{"compound": "ReW3S4Se4", "space_group": "Imm2", "method": "HSE06+D3(BJ)", "D(E) averaged from about 0.4 eV below to about 0.4 eV above EF [states/eV per atom]": 0.155}